Calculations on the reaction Si2H6(g) → Si2H5* + H* (dissociative adsorption; Si2H5 goes to the Si atom and H to the As atom) at the two atoms of one dimer (bare Si and bare As) on 2×1-reconstructed clean Si(001) (A = 2.36 nm² per surface cell) with transition-state theory on HSE06-D3(BJ)//r2SCAN+rVV10 (remark: r2SCAN+rVV10 missed its lab check on barriers; a lower path may exist; its electronic state is in doubt) yield a log10 of the rate constant of crossing the barrier in s⁻¹ (from the adsorbed state, 800 °C) of 7.2 and a log10 of the rate constant of crossing the barrier in s⁻¹ (from the adsorbed state, 1000 °C) of 8.0.

Calculations on the reaction O-Sn(NMe2)3* + H2O + H2O → O-Sn(NMe2)2(OH)* + HNMe2 + H2O (co-reactant's ligand exchange; following O-H* + Sn(NMe2)4 → O-Sn(NMe2)3* + HNMe2; the grafted Sn is bonded to one O of the surface) on α-cristobalite SiO$_{2}$(101) surface with a single-silanol density of 4.9 nm⁻² (A = 1.63 nm² per surface cell) with transition-state theory on ωB97M-V//r2SCAN+rVV10 (remark: r2SCAN+rVV10 missed its lab check on barriers; the products lie above the transition state) yield a log10 of the rate constant of crossing the barrier in s⁻¹ (from the adsorbed state, 100 °C) of 9.4, a log10 of the rate constant of crossing the barrier in s⁻¹ (from the adsorbed state, 200 °C) of 9.8, a log10 of the rate constant of crossing the barrier in s⁻¹ (from the adsorbed state, 300 °C) of 10.1 and a log10 of the rate constant of crossing the barrier in s⁻¹ (from the adsorbed state, 400 °C) of 10.3.